| formula | space group | case | method | remark | result |
|---|---|---|---|---|---|
| C5Si | P3m1 | neutral vacant C site (VC) (site 2 of 5), biaxial ε_∥ = +0.75% in (0001) ({111} in cubic indices), 54 atoms/cell, Si-rich chemical potentials | PET-OMat-S (machine-learned potential) | - | defect formation energy 0.26 eV |
| PtHgSn | F-43m | Ga substituting for Pt, 1 in 8 | PBE | doubtful: it includes the strain energy of another functional's geometry | substitution energy 0.56 eV |
| Pt2SSe2Te | Pm | As substitutional on Te (AsTe), As doping level: 12.5% | PBE+D3(BJ) | - | lattice constant a 4.905 Å; lattice constant b 3.782 Å; lattice constant c 6.549 Å; mean distance from the doped site to its 3 nearest neighbours 2.533 Å; change in volume per atom -1.127 % |
| Li2MgAg4Cd | C2/m | - | LDA | - | density of states within about 0.4 eV of the Fermi level 0.310 states/eV per atom |
| SnGeO4 | Cmmm | neutral Sn vacancy, 24-atom cell | HSE06 | - | calculated gap between filled and empty levels 0.000 eV; largest spin moment on one atom 0.531 μB |
| zinc-blende beryllium selenide | - | neutral interstitial Li atom (Li_i), calculated in a cell of 32 atoms | mBJ | doubtful: the moment doesn't fit the electron count, so bands are partly filled on this k-mesh | net spin moment of the cell 0.773 μB; largest spin moment on one atom 0.011 μB |
| CoNiSi2 | Pmn21 | (010) surface, 10.3 Å film | MACE-MPA-0 (machine-learned potential) | - | surface energy 2.23 J/m² |
| (100) Cd3SSeTe surface | Imm2 | slab thickness = 8.9 Å | HSE06@PBE | - | electron affinity 4.10 eV |
| Al2SeS | - | two-dimensional crystal | RPBE | - | ionization potential 5.90 eV |
| (11-20) Cd4SSeTe2 surface | R3m | slab thickness = 6.6 Å | HSE06 | - | calculated band gap 2.31 eV |
| H2CdO2 | P-3m1 | - | PBE+D3(BJ) | - | hole mass (harmonic mean over directions) 1.178 m_e |
| InGa2N3 | P3m1 | O substituting for N (next to 1 Ga and 3 In), 1 in 12 | PW91 | - | calculated widest gap near the Fermi level 0.593 eV; calculated gap between filled and empty levels 0.000 eV |